First-principles data

α-cristobalite SiO2(101) with 4.9 single silanols per nm², reaction O-Al(iBu)2* + NH3 → O-Al(iBu)(NH2)* + isobutane (co-reactant's ligand exchange; following O-H* + Al(iBu)3 → O-Al(iBu)2* + isobutane; the grafted Al is bonded to one O and one OH of the surface), 1.63 nm² cell; HSE06-D3(BJ)//r²SCAN+rVV10 with a ωB97M-V cluster correction (remark: not checked against measurements; includes a rearrangement of the surface); adsorption energy prior to reaction (negative values indicate binding): -1.14 eV
Ge(111), with one H on each top Ge atom, etch step (*Ge)3GeI + HI(g) → (*Ge)2GeI2 + *GeH (HI breaking the Ge-Ge back bond), 1.25 nm² cell; r²SCAN+rVV10 (remark: not checked against measurements); pre-reaction adsorption energy, negative for a bound state: -0.23 eV; ΔE (separated reactants → product, best site): 0.66 eV
clean Si(001)-2×1, strained by +1.5% in its plane, reaction SiH3CH3(g) → SiH2CH3* + H* (dissociative adsorption) at the two atoms of one dimer (bare Si and bare Si), 2.44 nm² cell; rev-vdW-DF2//r²SCAN+rVV10 (remark: not checked against measurements); adsorption energy prior to reaction, negative for binding: -0.60 eV
β-Si3N4(0001) with 6.0 NH2 and 6.0 NH per nm², etch step (*N)2(*NH)SiH + H2O(g) → (*N)2SiH(OH)···*NH2 (H2O adding across the Si-N back bond (to *NH)), 1.50 nm² cell; HSE06-D3(BJ)//r²SCAN+rVV10 with a ωB97M-V cluster correction (remark: not checked against measurements); pre-reaction adsorption energy (negative = favorable): -0.57 eV